compound; space group; system; theory; result
A15 PtV3; -; -; optB88-vdW; density of states within about 0.2 eV of the Fermi energy 1.480 states/eV per atom
Pt3Se4Te2; P3m1; at 1 GPa; HSE06+D3(BJ); density of states within about 0.2 eV of the Fermi energy 0.238 states/eV per atom
HfInSc2; No. 123; -; r²SCAN+SOC; "density of states within about 0.2 eV of the Fermi energy 0.898 states/eV per atom; average band velocity magnitude at EF 3.389 10⁵ m/s"
CPb2Si5; No. 35; on the lattice of Sn2Si5C; r2SCAN; density of states within about 0.2 eV of the Fermi energy 0.165 states/eV per atom